[HSE06] orthorhombic ordered Ga₀.₆₂₅Al₀.₃₇₅P (Amm2, no. 38): longest Ga–X distance (X = first-shell neighbor) = 2.370 Å
[r²SCAN] monoclinic In₃Ga₄SbAs₆ (Cm, no. 8), (001)-plane biaxial strain: +1%: longest Ga–X distance (X = first-shell neighbor) = 2.638 Å, ε⊥ (normal to the (001) plane) = -0.536 %
[r²SCAN] monoclinic Cu₂ZnGa₂S₅ (Cm, no. 8), (010)-plane biaxial strain: +1.2%: longest Ga–X distance (X = first-shell neighbor) = 2.339 Å, ε⊥ (normal to the (010) plane) = -0.861 %